First-principles data

Compound, Symmetry, Functional, Volume in the random-phase approximation [Å^3/atom]
RbHf4Ta2N9, P-1, the RPA on the volume (on r²SCAN's orbitals), 15.96